* Ag2AlTe3 (Cc), neutral Al vacancy, 36-atom cell: DFT (PBEsol) mean outward displacement of first-shell atoms from the defect site -0.386 Å, largest displacement magnitude among host-lattice atoms 1.192 Å
* hexagonal Sc2Fe3Si(10-10) surface (P63/mmc), 12.7 Å film: DFT (r2SCAN) net magnetization 0.99 μB/atom